formula, symmetry, case, method, remark, result
molybdenite (MoS2), "P63/mmc, No. 194", F replacing S (F_S), HSE06, "The perfect crystal gains by a distortion that a defect or a carrier set off in another calculation, so it is probably unstable at 0 K, and these numbers are for the undistorted form", donor level (+1/0) above Ev 0.53 eV; donor level (+1/0) below Ec 0.82 eV
(100) FeCo2Al3 surface, "P4/mmm, No. 123", "top layer FeCo2, then 3 Al and, on the other side, top layer 3 Al, then FeCo2", r²SCAN, -, γ_avg 2.74 J m⁻²; directionally averaged mean tensile surface stress f 2.1 N/m
PbSnTe2, "R-3m, No. 166", "vacant Te site (Va_Te), under the most favorable growth conditions for the defect", r²SCAN+rVV10 with HSE06 band edges, further charges may be stable, energy of formation for net charge +2 with the electron chemical potential at the VBM 1.02 eV; energy of formation for net charge +1 with the electron chemical potential at the VBM 1.51 eV; energy of formation for net charge 0 with the electron chemical potential at the VBM 1.82 eV
LaPdAs, "P63/mmc, No. 194", "migration of the La vacancy, path: the easiest that leads in all three directions", r²SCAN on a learned potential's paths, -, energy barrier for 3D migration 3.43 eV
beta-Si3N4, P63/m, C on N's site next to O on N's site, HSE06, C_N–O_N(-2) has rearranged away from the named sites; the host may rearrange around C_N–O_N(-2); the host may rearrange around O_N(-3); some electrons of O_N(-3) may be the host's own, "binding energy (EF at the CBM, isolated defects minus complex) -1.51 eV"
BiZnO3, R3, "Zn vacancy, site 3a at 0 0 0.77, in equilibrium with the phases into which the crystal would decompose", r²SCAN with HSE06 band edges, further charges may be stable, formation energy (EF = Eg/2) 0.23 eV
PbHgBr4, "C2/m, No. 12", -, r²SCAN+rVV10, -, ionisation energy of the monolayer 7.06 eV; depth of the monolayer conduction band minimum below the vacuum level 4.76 eV; vertical distance between the top and bottom atoms of a layer 3.37 angstrom; interlayer distance in the bulk crystal 6.27 angstrom; shortest interatomic distance between layers 3.77 angstrom
(10-14) SrCu2Ga surface, "R-3m, No. 166", "top layer Cu, then SrGa", r²SCAN, -, isotropic part of the surface stress tensor (positive for tension) 0.4 N/m
SrCaF4, "R-3m, No. 166", "vacant Ca site (Va_Ca), under the most favorable growth conditions for the defect", r²SCAN with HSE06 band edges, further charges may be stable, formation energy (EF = Eg/2) -1.05 eV
(101) LaAuAl3 surface, "I4mm, No. 107", "top layer half a layer of La, then Al", r²SCAN, -, γ_avg 1.44 J m⁻²; directionally averaged mean tensile surface stress f 1.1 N/m
RbH2PO3, "P21/c, No. 14", "Ca replacing Rb (Ca_Rb), 4e site (0.05, 0.02, 0.23), in equilibrium with the decomposition products of the host", r²SCAN with HSE06 band edges, -, formation energy (EF = Eg/2) 1.30 eV
In0.35Sc0.65TaO4, P2/c, random alloy, HSE06, -, calculated band gap in the presence of spin-orbit coupling 5.57 eV; calculated minimum direct band gap 5.80 eV; calculated band-gap bowing 0.92 eV